SrC2N2O2 (C2/c)
functional: SevenNet-l3i5 (machine-learned potential)
wavenumber of the lowest-lying optical phonon at the Brillouin zone centre (negative if imaginary): 60.06 1/cm

BaTe3 (P-421m), +1.2% uniaxial strain along [100]
functional: PET-OMat-S (machine-learned potential)
wavenumber of the lowest-lying optical phonon at the Brillouin zone centre (negative if imaginary): 10.27 1/cm

beta-AlLi (Fd-3m, #227), +3% strain along [001], no Poisson relaxation
functional: PBE+D3(BJ)
wavenumber of the lowest-lying optical phonon at the Brillouin zone centre (negative if imaginary): 274.9 1/cm

trigonal ZnCdSSe (P3m1, #156), under biaxial strain of -0.75% in the (0001) plane
functional: PET-OMat-S (machine-learned potential)
wavenumber of the lowest-lying optical phonon at the Brillouin zone centre (negative if imaginary): 47.56 1/cm

1T-SnSe2, +1.5% axial strain in the [11-20] direction
functional: MACE-MPA-0+D3(BJ) (machine-learned potential)
wavenumber of the lowest-lying optical phonon at the Brillouin zone centre (negative if imaginary): 115.8 1/cm

tetragonal WSe2 (P42/mnm, #136)
functional: GGA-PBEsol
wavenumber of the lowest-lying optical phonon at the Brillouin zone centre (negative if imaginary): -49.63 1/cm

NbZr2CN2 (P3m1)
functional: PET-OMat-S (machine-learned potential)
wavenumber of the lowest-lying optical phonon at the Brillouin zone centre (negative if imaginary): 119.8 1/cm

half-Heusler SnNiTi (F-43m, #216), +2.25% biaxial strain in (001), no Poisson relaxation
functional: SevenNet-0+D3(BJ) (machine-learned potential)
wavenumber of the lowest-lying optical phonon at the Brillouin zone centre (negative if imaginary): 171.9 1/cm